The (01-12) surface of Sc [P63/mmc] (15.4 Å slab, relaxed in the 1×1 cell, cut between atomic planes 1.29 Å apart, for the Sc atom 0.50 Å below the outermost atom) was studied in DFT (r2SCAN) (remark: a lower, probably false magnetic state was set aside), where its outward displacement from the bulk site equals -0.05 Å, its lateral displacement from the bulk site equals 0.03 Å and its shortest Sc-Sc distance equals 3.14 Å.
Within PBEsol on HSE06 geometries, a C–Ta defect pair (C(O)–Ta(Hf)) in baddeleyite-type HfO2 (charge +2, spin 1/2, on the O site with 3 Hf at a mean 2.08 Å, about C1 symmetry, nucleus: Hf with 7 O at 2.04 to 2.30 Å, 3.07 Å from the atom with the most spin) (remark: hardly checked against measurements for such a metal; the isotropic part lacks core polarization) is found to have an isotropic ¹⁷⁷Hf hyperfine coupling a of 16.8 MHz and an axial ¹⁷⁷Hf hyperfine coupling b (A∥ = a + 2b) of 1.13 MHz.
The ligand transfer F* + Hacac → acac* + HF, which hands acac to a top Si atom (originally bonded to 3 N and 1 F) on β-Si3N4(0001) with 6.0 F and 6.0 NH per nm² (1.50 nm² cell) was studied in transition-state theory on ωB97M-V//r2SCAN+rVV10 with a CCSD(T) cluster correction (remark: r2SCAN+rVV10 missed its lab check on barriers), where its log10 of the rate constant of crossing the barrier in s⁻¹ (from the adsorbed state, 150 °C) equals -12.7, its log10 of the rate constant of crossing the barrier in s⁻¹ (from the adsorbed state, 250 °C) equals -7.8 and its log10 of the rate constant of crossing the barrier in s⁻¹ (from the adsorbed state, 350 °C) equals -4.5.
An In atom (neighbours O at 2.09, 2.13, 2.15, 2.19 and 2.22 Å; H at 1.83 Å; nearest metal Zn at 2.85 Å; 1.83 Å from the defect) at interstitial H (charge -1; as H on metal; nearest metals In at 1.8 Å, In at 1.9 Å, Zn at 2.7 Å, Zn at 3.0 Å and In at 3.2 Å) in amorphous In-Ga-Zn-O (In:Ga:Zn = 2:1:1) was studied in HSE06 on r2SCAN geometries (remark: such values missed their lab check, which had only other elements; a learned potential made the glass; usually not the lowest form at this charge), where its quadrupole coupling C_Q of ¹¹⁵In equals 188 MHz and its field-gradient asymmetry η equals 0.30.